Computed values

Crystal, Case, Method, Remark, Result
"In-Ga-Zn oxide (amorphous, 4:2:3 metal atomic ratio)", "Zn atom (bonded to 4 O at 1.89 to 2.07 Å), sample 3, generated by quenching, no defect introduced", HSE06 on r²SCAN geometries, such values missed their lab check; a learned potential made the glass, C_Q(⁶⁷Zn) -22.6 MHz
InGaZnO4 with an amorphous structure, "Zn atom (bonded to 5 O; to 4 O without the defect; 3.43 Å from the defect) at an O vacancy holding one H (charge -1; as H on metal; the missing O was bonded to 2 In and 2 Zn; nearest metals Zn at 1.6 Å, Zn at 2.2 Å, In at 2.3 Å, In at 2.6 Å and Zn at 3.1 Å)", r2SCAN, "such values missed their lab check; a learned potential made the glass; it may ionize in a larger cell; metals trap two of the electrons, and in HSE06 such forms are almost never as stable as charge +1; includes a lasting rearrangement of the glass", C_Q(⁶⁷Zn) 24.2 MHz; EFG asymmetry parameter η 0.34
"In-Ga-Zn oxide (amorphous, 1:3:6 metal atomic ratio)", "Zn atom (bonded to 4 O at 1.85 to 2.13 Å), sample 3, generated by quenching, no defect introduced", LAK on r²SCAN geometries, "such values missed their lab check; a learned potential made the glass; the sign means little, as η is near 1", C_Q(⁶⁷Zn) 30.5 MHz
amorphous ternary oxide containing indium and zinc in a mole ratio of 1 to 3, "Zn atom (bonded to 4 O; 2.76 Å from the defect) at an O vacancy (charge +2; the missing O was bonded to 2 In and 1 Zn; nearest metals In at 2.3 Å, Zn at 2.3 Å, In at 2.7 Å, Zn at 2.8 Å and Zn at 2.9 Å)", HSE06 on r²SCAN geometries, such values missed their lab check; a learned potential made the glass, C_Q(⁶⁷Zn) 18.3 MHz
amorphous ternary oxide containing indium and zinc in a mole ratio of 1 to 5, "Zn atom (bonded to 4 O at 1.91 to 2.13 Å), sample 1, generated by quenching, no defect introduced", HSE06 on r²SCAN geometries, such values missed their lab check; a learned potential made the glass, C_Q(⁶⁷Zn) 28.3 MHz
amorphous In-Zn oxide (In:Zn = 1:1), "Zn atom (bonded to 4 O; 2.66 Å from the defect) at interstitial H (charge -1; as H on metal; nearest metals Zn at 1.6 Å, In at 1.9 Å, Zn at 2.4 Å, Zn at 2.7 Å and In at 2.8 Å)", r2SCAN, "such values missed their lab check; a learned potential made the glass; usually not the lowest form at this charge; the sign means little, as η is near 1", C_Q(⁶⁷Zn) -15.6 MHz; EFG asymmetry parameter η 0.92
"In-Ga-Zn oxide (amorphous, 2:3:1 metal atomic ratio)", "Zn atom (bonded to 4 O; 3.02 Å from the defect) at interstitial H (charge +1; as a hydroxyl; nearest metals Ga at 2.4 Å, In at 2.6 Å, In at 2.9 Å, Zn at 3.0 Å and Ga at 3.1 Å)", LAK on r²SCAN geometries, such values missed their lab check; a learned potential made the glass; includes a lasting rearrangement of the glass, C_Q(⁶⁷Zn) -3.9 MHz
amorphous In-Ga-Zn oxide (In:Ga:Zn = 5:1:6), "Zn atom (bonded to 4 O at 1.93 to 2.09 Å), defect-free, quenched sample 3", r2SCAN, such values missed their lab check; a learned potential made the glass, C_Q(⁶⁷Zn) -17.2 MHz; EFG asymmetry parameter η 0.47
"In-Ga-Zn oxide (amorphous, 1:1:4 metal atomic ratio)", "Zn atom (bonded to 4 O; 3.46 Å from the defect) at interstitial H (charge -1; as a hydroxyl; nearest metals Ga at 2.5 Å, Zn at 2.6 Å, Zn at 2.6 Å, In at 2.6 Å and Zn at 2.7 Å)", HSE06 on r²SCAN geometries, "such values missed their lab check; a learned potential made the glass; it may ionize in a larger cell; metals trap two of the electrons, and in HSE06 such forms are almost never as stable as charge +1; the sign means little, as η is near 1", C_Q(⁶⁷Zn) -18.3 MHz